Computed values

1. LiY<sub>2</sub>FeO<sub>6</sub> (lithium yttrium iron oxide) [R-3, no. 148]: r²SCAN+U computed band gap E<sub>g</sub> 1.7 eV
2. Cs2HfAt6 [Fm-3m]: DFT-HSE06 computed band gap E<sub>g</sub> 2.5 eV
3. CaNiRu intermetallic [Imma, no. 74]: DFT-HSE06 computed band gap E<sub>g</sub> 0.0 eV
4. Li5VO(PO4)2 [Ibam]: r²SCAN+U computed band gap E<sub>g</sub> 1.4 eV
5. AgIrF<sub>6</sub> (silver iridium fluoride) [C2/m, no. 12]: DFT-HSE06 computed band gap E<sub>g</sub> 1.4 eV
6. NaOsOCl4 [C2/m]: DFT-HSE06 computed band gap E<sub>g</sub> 1.5 eV
7. Fe<sub>3</sub>Ni<sub>3</sub>Rh<sub>2</sub> intermetallic [Pmmm, no. 47]: DFT-r2SCAN computed band gap E<sub>g</sub> 0.0 eV
8. AcTl<sub>2</sub>SbTe<sub>4</sub> [P2/m, no. 10]: DFT-HSE06 computed band gap E<sub>g</sub> 0.5 eV
9. Ca<sub>3</sub>Zn<sub>2</sub>Ga<sub>2</sub> intermetallic [Pbcm, no. 57]: DFT-r2SCAN computed band gap E<sub>g</sub> 0.0 eV
10. RaYbCuS<sub>3</sub> (radium ytterbium copper sulfide) [Cmcm, no. 63]: DFT-r2SCAN computed band gap E<sub>g</sub> 0.0 eV
11. TlH<sub>2</sub>I [Pmmn, no. 59]: DFT-HSE06 computed band gap E<sub>g</sub> 3.6 eV
12. TlCrS<sub>2</sub>O<sub>8</sub> [P-3, no. 147]: DFT-HSE06 computed band gap E<sub>g</sub> 4.8 eV
13. YPd<sub>4</sub>Cu<sub>3</sub> intermetallic [P4/mmm, no. 123]: DFT-r2SCAN computed band gap E<sub>g</sub> 0.0 eV
14. AsS<sub>2</sub> [C2, no. 5]: DFT-HSE06 computed band gap E<sub>g</sub> 2.5 eV
15. Ni2(OH)3Cl [R-3m]: DFT-HSE06 computed band gap E<sub>g</sub> 4.1 eV
16. CaLaCo [Cmcm]: DFT-r2SCAN computed band gap E<sub>g</sub> 0.0 eV